r2SCAN on r2SCAN+rVV10 geometries run on hydroxylated (001) face of monoclinic-phase HfO2 bearing 7.6 bridging OH groups per square nanometer, reacted Zr(NMe2)4 (turned into C8H26N4Zr (with H2 from the slab, on O)), coverage 0.95 × 10¹⁴ cm⁻² (remark: other products may be lower) finished: shift of the vacuum level by the adsorbate (relative to the adsorbate-free surface) = -1.30 eV
r2SCAN on r2SCAN+rVV10 geometries run on buckled-dimer Si0.5Ge0.5(100)p(2×2) surface without adsorbates, reacted HBr (split into Br (on Si) and H (on Ge)), coverage 0.82 × 10¹⁴ cm⁻² (remark: one random arrangement of the alloy; other products may be lower) finished: shift of the vacuum level by the adsorbate (relative to the adsorbate-free surface) = 0.09 eV